Computed values

B19 WIr [Pmma, no. 51], +2.25% [001]/[010] shear strain
functional: PET-OMAD-S (machine-learned potential)
E_strain: 3.367 meV/atom
shear component of the stress tensor: 3.457 GPa

CuPt-ordered Ga₂PAs, +2.25% equibiaxial strain in (0001)
functional: DFT (PBE)
E_strain: 10.49 meV/atom
mean biaxial stress (tension positive): 3.321 GPa